DFT results

Crystal & System & Method & Remark & ⁶⁷Zn quadrupolar coupling constant C_Q [MHz] \\
\hline
a-InGaZnO4 at a low density of 5.53 g/cm³ & Zn atom (bonded to 4 O; 3.04 Å from the defect) at an O vacancy holding one H (charge -1; as H on metal; the missing O was bonded to 2 In and 1 Ga; nearest metals Ga at 2.0 Å, In at 2.6 Å, In at 2.9 Å, Ga at 2.9 Å and Zn at 3.3 Å) & LAK on r2SCAN geometries & such values missed their lab check; a learned potential made the glass; metals trap two of the electrons, and in HSE06 such forms are almost never as stable as charge +1 & 21.7 \\